Relaxed structures from a DFT study of the aqueous cleavage of the Si-O bond of Si(CH3)(OH)2-OSiH3 (a cluster model of a low-k organosilicate) by H3PO4; 2 further explicit waters

They can include metastable forms and fragments. Learned potentials proposed many of the starting structures.

The reactants' complex (1 C, 15 H, 9 O, 1 P and 2 Si atoms, singlet), relaxed in B3LYP-D4 in a continuum of water:
28
pbc="F F F"
C 0.039 -2.319 2.211
Si -0.448 -0.895 1.16
O 0.76 0.243 1.042
O -0.819 -1.445 -0.353
O -1.712 -0.07 1.777
Si -2.92 1.034 1.597
O 0.808 1.054 -2.854
P -0.302 1.691 -1.96
O -0.622 2.997 -2.789
O 0.353 2.233 -0.632
O -1.468 0.804 -1.701
O 3.146 -0.643 0.095
O 1.508 -1.276 -2.068
H 0.289 -1.983 3.229
H 0.923 -2.822 1.786
H -0.778 -3.055 2.276
H 1.658 -0.074 0.763
H -1.165 -0.733 -0.95
H -3.877 0.581 0.56
H -2.36 2.352 1.217
H -3.618 1.149 2.899
H 1.106 0.106 -2.564
H 3.83 0.034 -0.031
H 0.511 1.52 0.065
H -1.337 3.55 -2.426
H 3.581 -1.361 0.582
H 2.191 -1.113 -1.377
H 0.723 -1.56 -1.555

The products' complex (1 C, 15 H, 9 O, 1 P and 2 Si atoms, singlet), relaxed in B3LYP-D4 in a continuum of water:
28
pbc="F F F"
C 2.12 1.631 0.679
Si 1.043 0.162 0.904
O 1.871 -1.263 0.953
O 0.07 0.234 2.213
O -1.983 1.898 1.564
Si -1.863 3.542 1.373
O -1.173 -0.653 -2.494
P -1.304 -0.532 -0.943
O -2.431 0.35 -0.558
O -1.478 -1.966 -0.325
O 0.099 -0.005 -0.462
O 0.698 -2.299 -3.162
O 0.776 -3.288 -0.572
H 1.51 2.547 0.64
H 2.699 1.555 -0.254
H 2.824 1.722 1.522
H 2.588 -1.395 1.591
H -0.684 0.873 2.158
H -1.337 4.069 2.653
H -3.19 4.14 1.084
H -0.933 3.879 0.266
H -0.447 -1.299 -2.822
H -2.242 1.35 0.771
H 0.415 -2.972 -3.802
H -0.681 -2.58 -0.42
H 0.825 -2.782 -2.312
H 0.888 -4.2 -0.262
H 1.32 -2.716 0.018

An intermediate (1 C, 15 H, 9 O, 1 P and 2 Si atoms, singlet), relaxed in B3LYP-D4 in a continuum of water:
28
pbc="F F F"
C -1.368 2.195 0.802
Si -0.466 0.636 0.385
O -1.746 -0.403 1.639
O -1.007 -0.36 -0.855
O 0.677 0.008 1.387
Si 2.317 -0.166 1.361
O 0.561 0.261 -2.927
P 0.988 1.6 -2.185
O 2.356 1.994 -2.577
O -0.114 2.696 -2.558
O 0.749 1.386 -0.681
O -1.053 -2.95 1.725
O 0.286 -2.956 -0.681
H -1.626 2.727 -0.127
H -2.281 2.044 1.393
H -0.689 2.851 1.373
H -2.702 -0.338 1.484
H -1.845 -0.83 -0.73
H 2.756 -0.857 0.125
H 2.676 -0.993 2.537
H 2.994 1.148 1.463
H -0.166 -0.186 -2.424
H -0.497 -3.038 0.911
H -0.086 3.001 -3.482
H -0.452 -3.127 2.465
H -1.522 -1.383 1.718
H 1.254 -2.911 -0.635
H 0.004 -2.049 -0.909

An intermediate (1 C, 15 H, 9 O, 1 P and 2 Si atoms, singlet), relaxed in B3LYP-D4 in a continuum of water:
28
pbc="F F F"
C 0.294 -1.056 1.62
Si 0.766 0.184 0.304
O -0.055 1.667 0.211
O 1.737 -0.301 -1.015
O 2.148 0.912 1.07
Si 2.861 1.122 2.516
O -1.936 1.506 -1.534
P -1.696 -0.043 -1.773
O -1.301 -0.322 -3.201
O -3.076 -0.753 -1.522
O -0.68 -0.51 -0.737
O 1.089 -0.97 -3.343
O -3.828 -0.646 0.985
H 0.27 -2.07 1.192
H 0.969 -1.067 2.488
H -0.725 -0.837 1.979
H 0.449 2.419 0.554
H 2.669 -0.062 -0.895
H 3.509 -0.128 2.998
H 3.908 2.169 2.393
H 1.886 1.556 3.555
H -1.269 1.824 -0.849
H -4.194 0.221 1.227
H -3.399 -0.695 -0.565
H 1.405 -0.731 -2.37
H 0.051 -0.723 -3.357
H -3.027 -0.734 1.527
H 1.174 -1.934 -3.457
